1. Cs$_{2}$N$_{3}$Cl [P4/mbm]: rSCAN theoretical direct gap E$_{g}$,dir 4.403 eV
2. SnGa4S7 [Pc], +1% biaxial strain in the (001) plane: DFT (PBEsol) theoretical direct gap E$_{g}$,dir 2.257 eV; vs experimental value: unstrained SnGa4S7 (monoclinic, Pc): band gap 3.1 eV
3. Y$_{4}$LaIn$_{3}$O$_{12}$ [P$\bar{1}$]: hybrid DFT (HSE06) theoretical direct gap E$_{g}$,dir 4.631 eV
4. Sr3N2 [C2/m], -3% uniaxial strain along [100]: DFT (r2SCAN) theoretical direct gap E$_{g}$,dir 1.355 eV
5. NaNbI$_{5}$Cl [P1]: GW (G0W0 from r²SCAN) theoretical direct gap E$_{g}$,dir 1.552 eV
6. GaAl4As5 [I-4m2], +2% uniaxial strain along [110]: hybrid DFT (HSE06) theoretical direct gap E$_{g}$,dir 2.067 eV, direction-averaged hole mass m$_{h}$ (harmonic mean) 0.241 mₑ, E$_{strain}$ 2.240 meV/atom, axial stress under uniaxial loading (tensile positive) 1.706 GPa
7. C$_{4}$H$_{4}$I$_{2}$ZnN$_{2}$ [Imma], under 6 GPa: optB88-vdW theoretical direct gap E$_{g}$,dir 1.160 eV
8. SnTe [Pnma]: DFT (PBEsol) (remark: doubtful: the gap is so narrow that the bands may be crossed or inverted) theoretical direct gap E$_{g}$,dir 0.527 eV; vs experimental value: SnTe (rock-salt, Fm-3m): band gap 0.3 eV (0 K, direct)